First-principles data

According to r²SCAN, the Sc3 Se4 (310) surface in Pm-3m has a surface energy of 0.7 J/m2. At the r²SCAN level, the Cu4 Ge11 Te13 (010) surface in Cm shows a surface energy of 0.3 J/m2. According to r2SCAN+rVV10, the (11-21) surface plane of InTe (indium monotelluride) in P6_3/mmc has a surface energy of 0.5 J/m2. According to r²SCAN, the (131) surface of Y2Sc4SiS5 in C2/m has a surface energy of 0.7 J/m2. According to r²SCAN, the Mo4 O8 Sr1 (02-1) surface in P-1 has a surface energy of 1.3 J/m2. At the r²SCAN level, the Cl6 Cu2 Ga2 Hg3 S2 (-112) surface in P-1 shows a surface energy of 0.1 J/m2. At the r2SCAN+rVV10 level, the Bi1 Ge1 Te3 (113) surface in Cmc2_1 shows a surface energy of 0.3 J/m2. According to r²SCAN, the In2 Lu2 Se1 Te3 (11-20) surface in R3m has a surface energy of 0.5 J/m2. At the r2SCAN+D4 level, the (102) surface plane of HfCl (hafnium monochloride) in P4/nmm (remark: perhaps lowered by a distortion) shows a surface energy of 0.2 J/m2. According to r²SCAN, the Al3 Ge1 Mg1 N5 (001) surface in P2_1 has a surface energy of 2.0 J/m2. At the r²SCAN level, the Cd1 O4 Sc2 (100) surface in Fd-3m (remark: may be polar) shows a surface energy of 1.6 J/m2. At the r²SCAN level, the (11-20) surface of Ti6Si2B in P-62m shows a surface energy of 2.4 J/m2.